Simulation summary

MnRuTa2 in P4/mmm / DFT (LDA) (remark: doubtful: it includes the strain energy of another functional's geometry) / heat of formation: -0.27 eV/atom
CGe6PbSi6 in R3m / SG4 (remark: doubtful: it includes the strain energy of another functional's geometry) / heat of formation: 0.33 eV/atom
MnPd4Sc5 in P4/mmm, in the ferromagnetic phase / MS0 (remark: doubtful: it includes the strain energy of another functional's geometry) / heat of formation: -0.74 eV/atom
BiGeSbSe4, sheet / DFT (LDA) (remark: doubtful: it includes the strain energy of another functional's geometry) / heat of formation: -0.21 eV/atom
AuGeSb in P213 / DFT-PBEsol / heat of formation: -0.06 eV/atom
K2BaPtO4 in I-4m2 / BEEF-vdW / heat of formation: -1.51 eV/atom
Pb2STe4Zn3 in R3m / optPBE-vdW (remark: doubtful: it includes the strain energy of another functional's geometry) / heat of formation: -0.36 eV/atom
As3Ba2Pd2Pt2 in I-4m2 / DFT-r2SCAN / heat of formation: -0.90 eV/atom